Computed values

Ag(XeF2)2(PF6) (I4/mcm) | r2SCAN+rVV10 | mean force-constant self-term for Ag: 70 N/m | mean force-constant self-term for P: 841 N/m | mean force-constant self-term for Xe: 195 N/m | mean force-constant self-term for F: 168 N/m
Sr4PdTi3O12 (P-1) | r2SCAN meta-GGA | mean force-constant self-term for Sr: 103 N/m | mean force-constant self-term for Pd: 583 N/m | mean force-constant self-term for Ti: 306 N/m | mean force-constant self-term for O: 182 N/m
CdZnTeSe (Cc) | r2SCAN+rVV10 | mean force-constant self-term for Cd: 84 N/m | mean force-constant self-term for Zn: 90 N/m | mean force-constant self-term for Te: 120 N/m | mean force-constant self-term for Se: 124 N/m
PtSn4 (Ccce) | r2SCAN meta-GGA | mean force-constant self-term for Pt: 120 N/m | mean force-constant self-term for Sn: 84 N/m
K4Na2TeO6 (P21/c) | r2SCAN meta-GGA | mean force-constant self-term for K: 54 N/m | mean force-constant self-term for Na: 72 N/m | mean force-constant self-term for Te: 668 N/m | mean force-constant self-term for O: 164 N/m
Sr3SiP4 (Pnma) | r2SCAN meta-GGA | mean force-constant self-term for Sr: 76 N/m | mean force-constant self-term for Si: 194 N/m | mean force-constant self-term for P: 124 N/m
benitoite-type BaSnSi3O9 | r2SCAN meta-GGA | mean force-constant self-term for Ba: 76 N/m | mean force-constant self-term for Sn: 473 N/m | mean force-constant self-term for Si: 751 N/m | mean force-constant self-term for O: 336 N/m
Ba2SiO2S2 (P21/m) | r2SCAN meta-GGA | mean force-constant self-term for Ba: 82 N/m | mean force-constant self-term for Si: 526 N/m | mean force-constant self-term for O: 228 N/m | mean force-constant self-term for S: 129 N/m
SrMg2WN4 (Pmn21) | r2SCAN meta-GGA | mean force-constant self-term for Sr: 132 N/m | mean force-constant self-term for Mg: 151 N/m | mean force-constant self-term for W: 807 N/m | mean force-constant self-term for N: 267 N/m
Ba2LaO3 (Immm) | r2SCAN meta-GGA | mean force-constant self-term for Ba: 95 N/m | mean force-constant self-term for La: 126 N/m | mean force-constant self-term for O: 64 N/m
Cs2PdC2 (P-3m1) | r2SCAN meta-GGA | mean force-constant self-term for Cs: 27 N/m | mean force-constant self-term for Pd: 158 N/m | mean force-constant self-term for C: 488 N/m
SrCa2V2O8 (R-3) | r2SCAN meta-GGA | mean force-constant self-term for Sr: 86 N/m | mean force-constant self-term for Ca: 110 N/m | mean force-constant self-term for V: 818 N/m | mean force-constant self-term for O: 232 N/m
Ca2RhNbO6 (P21/c) | r2SCAN meta-GGA | mean force-constant self-term for Ca: 117 N/m | mean force-constant self-term for Rh: 473 N/m | mean force-constant self-term for Nb: 454 N/m | mean force-constant self-term for O: 205 N/m
NaBa4Sb3O12 (Im-3m) | r2SCAN meta-GGA | mean force-constant self-term for Na: 90 N/m | mean force-constant self-term for Ba: 102 N/m | mean force-constant self-term for Sb: 551 N/m | mean force-constant self-term for O: 178 N/m
Pt2GaCrO8 (Cmmm) | r2SCAN meta-GGA | mean force-constant self-term for Pt: 740 N/m | mean force-constant self-term for Ga: 225 N/m | mean force-constant self-term for Cr: 329 N/m | mean force-constant self-term for O: 266 N/m
FeVAsO6 (P42nm) | r2SCAN+U | mean force-constant self-term for Fe: 252 N/m | mean force-constant self-term for V: 347 N/m | mean force-constant self-term for As: 475 N/m | mean force-constant self-term for O: 250 N/m